When vacancy-compensated Ca-doped Pca2₁ HfO2, Ca on 3.12% of cation sites and vacancies on 1.56% of O sites ((001) thin film under +2% epitaxial strain, equal biaxial, one Hf31CaO63 SQS supercell, single-domain, Cartesian 1 along the longest lattice vector of the polar cell, 3 along +P with fluorite as the zero of polarization) is calculated with r2SCAN+rVV10 (remark: not checked against measurements), the stiffness tensor element c44 is 87 GPa, the stiffness tensor element c55 is 70 GPa and the stiffness tensor element c66 is 107 GPa.
We ran hybrid DFT (HSE06) on Va_La in hexagonal La2O3 (space group P-3m1, #164) (total magnetic moment 1 μB for q = 0 and 0 μB for q = -1, metastable configuration at q = 0) (remark: the same atoms are lower as another defect; the host also self-traps holes; from an extrapolated curve; such barriers missed their lab check, and real ones can be far lower) and found that its classical hole-capture energy barrier from the crossing of the configuration-coordinate curves, initial charge -1 is 0.04 eV and its Marcus barrier for hole capture in charge state -1 is 0.05 eV.
We ran PBEsol on HSE06 geometries on As on Si's site next to Ge on Si's site in alpha-quartz SiO2 (space group P3221) (charge 0, spin 1/2, about C1 symmetry, nucleus: As with 4 O at 1.73 to 1.86 Å, part of the defect and with the most spin) (remark: this charge is never the stable one; the isotropic part lacks core polarization; in a test radical the isotropic part was over 25% off the all-electron value) and found that its ⁷⁵As isotropic hfcc is 3742 MHz and its axial hyperfine interaction parameter b for ⁷⁵As (where A∥ = a + 2b) is 61.6 MHz.
When an O atom (of a hydroxyl; neighbours Ga at 1.95 Å (which has 5 O), In at 2.28 Å (6 O); H at 0.964 Å; 0.96 Å from the defect) at interstitial H (charge -1; as a hydroxyl; nearest metals Ga at 2.4 Å, Zn at 2.8 Å, In at 2.9 Å, Ga at 3.0 Å and Ga at 3.2 Å) in amorphous InGaZnO4 of low density (5.24 g/cm³) is calculated with HSE06 on r2SCAN geometries (remark: such values missed their lab check; a learned potential made the glass; it may ionize in a larger cell; metals trap two of the electrons, and in HSE06 such forms are almost never as stable as charge +1; includes a lasting rearrangement of the glass), the oxygen-17 quadrupolar coupling C_Q is -7.07 MHz and the η (EFG) is 0.82.
When a Ga atom (in C4H10Ga; bonded to 2 C, and to 4 W of the surface) of reacted GaEt3 (split into C4H10Ga (on W) and C2H5 (on W)) on bare W(110) (coverage 0.88 per nm²) is calculated with RPBE ΔSCF on r2SCAN+rVV10 geometries (remark: its lab check passed, but had no case like this; its calibration, in a metal, may not carry over; other products may be lower), the Ga 2p3/2 binding energy (referenced to the Fermi level, calibrated to one measured line) is 1116.08 eV.
We ran hybrid DFT (HSE06) on W_Ti in rutile TiO2 (charge +1, spin 1/2, about D2h symmetry, nucleus: Ti with 6 O at 1.93 to 1.99 Å, 2.98 Å from the atom with the most spin, mean of 2 alike) (remark: hardly checked against measurements for such a metal) and found that its smallest-magnitude principal value of the ⁴⁷Ti hyperfine tensor is -7.94 MHz, its principal value of A(⁴⁷Ti) with the second-largest magnitude is -8.06 MHz, its ⁴⁷Ti principal hyperfine coupling constant (largest in magnitude) is -8.67 MHz and its a_iso^core(⁴⁷Ti) is 1.89 MHz.
When H on O's site in Pb2ZrTiO6 (space group R3m) (on the 9b site with 1 Ti + 1 Zr neighbours at a mean 2.05 Å, in the growth that favours it most, with chemical potentials relative to the elements of -0.71 eV for H and -2.49 eV for O) is calculated with r2SCAN with HSE06 band edges + a polaron self-interaction correction (remark: not checked against measurements), the ΔE_f(q = 0) with the Fermi energy at the VBM is 3.05 eV.
We ran rev-vdW-DF2 on SiBr2I2 adsorbed on Si-terminated TiSi2(111) (Strukturbericht C54) (remark: this method missed its lab check on binding energies) and found that its Gibbs free energy change on adsorption (harmonic) at 200 °C and 10 Pa is 0.69 eV, its Gibbs free energy change on adsorption (harmonic) at 300 °C and 10 Pa is 0.96 eV and its Gibbs free energy change on adsorption (harmonic) at 400 °C and 10 Pa is 1.22 eV.
We ran DFT (r2SCAN) on an In atom (bonded to 5 O at 2.09 to 2.29 Å) in non-crystalline In–Ga–Zn oxide with [In]:[Ga]:[Zn] = 4:2:3 (melt-quench model no. 1, without defects) (remark: such values missed their lab check, which had only other elements; a learned potential made the glass; the sign means little, as η is near 1) and found that its ¹¹⁵In C_Q is 78 MHz and its η (EFG) is 0.93.
We ran r2SCAN+rVV10 on the 180° wall between polar domains on the (31-40) plane of wurtzite MgTe (array of kinks spaced 3.5 cells apart on an IDB*, wall moves as the kinks move) (remark: not checked against measurements) and found that its DW energy is 81.8 mJ/m², its domain-wall migration barrier per unit area is 41.0 mJ/m², its field for barrierless sideways motion of the domain wall as a whole at T = 0 K is 16 MV/cm and its polarisation change across the domain wall is 87.7 μC/cm2.
We ran LAK on r2SCAN geometries on an O atom (bonded to 2 In, 1 Ga and 1 Zn; 3.35 Å from the defect) at an O vacancy holding one H (charge +1; as H on metal; the missing O was bonded to 1 In, 1 Ga and 1 Zn; nearest metals Zn at 1.7 Å, In at 2.1 Å, Ga at 2.5 Å, Ga at 3.0 Å and Zn at 3.6 Å) in amorphous In-Ga-Zn oxide (In:Ga:Zn = 2:1:1) (remark: such values missed their lab check; a learned potential made the glass; includes a lasting rearrangement of the glass) and found that its oxygen-17 quadrupolar coupling C_Q is -2.59 MHz.
When the reaction ZrCl3(OAc)(g) → ZrCl2(OAc)(g) + Cl(g) is calculated with r2SCAN-D4//ωB97X-D3(BJ) (remark: not checked against measurements), the energy required to break the bond at T = 0 K is 4.79 eV.
We ran r2SCAN+rVV10 on the reaction 1/2 O2(g) → O(surface) on RuAl(110) surface carrying 1.0 adsorbed oxygen atoms per nm², with no adsorbates beforehand (simulation cell with a 1.00 nm² cross-section parallel to the surface) (remark: this method missed its lab check; r2SCAN+rVV10's magnetism here may be an artefact) and found that its integral reaction energy at this coverage, averaged from zero coverage is -3.27 eV.
When the gas-phase dissociation Nb(NtBu)Cl2 → NbCl2 + NtBu is calculated with B2GP-PLYP-D3(BJ)//ωB97X-D3(BJ) (remark: not checked against measurements), the energy required to break the bond at T = 0 K is 5.74 eV.
We ran PBE0-D3(BJ)//ωB97X-D3(BJ) on electron-impact ion-pair formation from gas-phase GeCl2(OH)2 giving GeCl(OH)2⁺ and Cl⁻ (remark: not checked against measurements) and found that its thermochemical onset at 0 K is 8.42 eV.
We ran B2GP-PLYP-D3(BJ)//ωB97X-D3(BJ) on gaseous N(OH) (name: hydroxonitrogen) (remark: not checked against measurements) and found that its IE_v is 10.50 eV and its ionization energy (adiabatic) is 9.81 eV.
When D022 Al3V (Strukturbericht D0_22, monocrystalline, zero surface specularity, mean over crystallographic orientations) is calculated with PBEsol + a Boltzmann size-effect model (remark: not checked against measurements; its bulk resistivity comes from a calculation that missed its lab check), the thin-film resistivity at 295 K and 5 nm thickness is 104 micro-ohm cm, the thin-film resistivity at 295 K and 10 nm thickness is 71.9 micro-ohm cm, the thin-film resistivity at 295 K and 20 nm thickness is 53.4 micro-ohm cm and the thin-film resistivity at 295 K and 50 nm thickness is 40.8 micro-ohm cm.
We ran r2SCAN-D4//ωB97X-D3(BJ) on the gas-phase dissociative ionization e⁻ + n-Si4H10 → SiH3SiH2SiH2SiH2⁺ (rearranged) + H + 2 e⁻ (parent molecule: tetrasilane) (remark: not checked against measurements) and found that its thermochemical onset at 0 K is 10.13 eV.
When N_i in tetragonal BaTiO3 (chemical potentials referenced to the elemental phases) is calculated with hybrid DFT (HSE06) (remark: the perfect host is probably unstable at 0 K; a lower state may be missing; not checked against measurements), the formation energy ΔE_f with the Fermi level at the center of the bandgap is 4.22 eV, the energetically most favorable charge state, Fermi level halfway between VBM and CBM is 2 e, the ΔE_f(q = +3) with the Fermi energy at the VBM is -0.45 eV, the ΔE_f(q = +2) with the Fermi energy at the VBM is 0.85 eV, the ΔE_f(q = 0) with the Fermi energy at the VBM is 4.67 eV and the ΔE_f(q = -1) with the Fermi energy at the VBM is 7.08 eV.
When rock-salt YS (r2SCAN-optimized geometry) is calculated with hybrid DFT (HSE06), the v_F (Fermi-surface average) is 10.7 ×10⁵ m/s.
We ran LAK on r2SCAN geometries on an O atom (bonded to 2 Ga and 1 Zn; to 1 In, 2 Ga and 1 Zn without the defect; 2.98 Å from the defect) at interstitial H (charge -1; as a hydroxyl; nearest metals Ga at 2.3 Å, Zn at 2.4 Å, Zn at 2.5 Å, Zn at 2.6 Å and Zn at 2.6 Å) in amorphous In-Ga-Zn oxide (In:Ga:Zn = 1:3:6) (remark: such values missed their lab check; a learned potential made the glass; metals trap two of the electrons, and in HSE06 such forms are almost never as stable as charge +1; includes a lasting rearrangement of the glass) and found that its oxygen-17 quadrupolar coupling C_Q is 3.01 MHz.
We ran HSE06 (partly with r2SCAN force constants) + T-matrix and Boltzmann transport on Bi_Si in 3C-SiC (charge +1, defect conc. 1E20 cm-3, w/o free-carrier scattering) (remark: the same calculation in r2SCAN missed its lab check on dopants that give free carriers; the defect's scattering is probably a little low; from a small supercell, whose images affect the defect strongly) and found that its 200 K lattice thermal conductivity is 204 W m-1 K-1, its 400 K lattice thermal conductivity is 149 W m-1 K-1 and its 600 K lattice thermal conductivity is 114 W m-1 K-1.
When MeNH2 adsorbed on Ir(111), with a quarter layer of O in fcc hollows (2×2) (molecularly adsorbed at 0.98 per nm²) is calculated with r2SCAN+rVV10, the Bader net charge on the adsorbed molecule or its fragments is 0.26 e and the adsorption-induced work function change is -1.06 eV.
When an O atom (neighbours Zn at 1.93 Å (which has 4 O), Zn at 1.96 Å (4 O), Zn at 1.98 Å (4 O), Zn at 2.07 Å (4 O); 2.62 Å from the defect) at interstitial H (charge 0; as H on metal; nearest metals Zn at 1.7 Å, Zn at 1.8 Å, Zn at 2.1 Å, Zn at 3.0 Å and Zn at 3.1 Å) in a-InZnO (In:Zn = 1:5) is calculated with LAK on r2SCAN geometries (remark: a learned potential made the glass; the structure isn't a minimum in HSE06; this form is never the stable one in HSE06), the oxygen-17 isotropic hyperfine coupling (HFC) is -21.2 MHz, the ¹⁷O hyperfine tensor eigenvalue closest to zero is -4.4 MHz, the ¹⁷O hyperfine principal value (intermediate in magnitude) is -4.8 MHz and the ¹⁷O HFC tensor principal value of greatest magnitude is -54.3 MHz.